{"compound": "NiIrTe₄", "space_group": "#10", "method": "r2SCAN+rVV10", "permittivity at 633 nm (ε1)": -3.8, "permittivity at 633 nm (ε2)": 22}